Calculated properties

Q: What does r2SCAN+U give for CeK$_{3}$O$_{6}$Sb$_{2}$ (No. 164)?
A: The electron density-of-states effective mass is 1.5 m0, the effective DOS N$_{c}$ (T = 300 K) is 4.4e+19 cm⁻³, the splitting between the lowest CB and the next like-spin CB is 0.88 eV, the spin splitting between the conduction band edges is 0.01 eV, the valence band DOS mass is 26 m0 and the effective density of states in the valence band at 300 K is 3.3e+21 cm⁻³.

Q: What does r2SCAN+U give for Cs$_{3}$FeO$_{3}$ (No. 14)?
A: The bulk modulus K is 28 GPa.

Task: estimate the r2SCAN+rVV10 result for C$_{9}$H$_{15}$NO$_{3}$ (No. 4).
Answer: minimum H–O interatomic distance 0.99 angstrom, minimum C–H interatomic distance 1.09 angstrom, minimum C–N interatomic distance 1.28 angstrom and minimum C–O interatomic distance 1.42 angstrom

Q: What does r²SCAN give for In$_{2}$PtY$_{5}$ (No. 55)?
A: The average Bader volume per Y atom is 18.9 Å³, the average Bader volume per Pt atom is 41.2 Å³ and the average Bader volume per In atom is 42.4 Å³.

Q: What does r²SCAN give for Ta5Mn4Co (P4/mmm)?
A: The total magnetic moment per atom is 0.0 μB/atom.

Q: What does r²SCAN give for O$_{6}$TeW (No. 225)?
A: The V/N is 13 Å³/atom.

Task: estimate the HSE06 result for AlO$_{4}$Ta (No. 12).
Answer: computed smallest direct gap 6.11 eV, computed band gap including spin-orbit coupling 5.78 eV and computed lowest direct energy gap with spin–orbit effects 6.09 eV

Task: estimate the r2SCAN+U+rVV10 result for F$_{6}$MnSn$_{2}$ (No. 164).
Answer: hole effective mass in the ab plane 2.1 m0 and m$_{h}$* along c 5.1 m0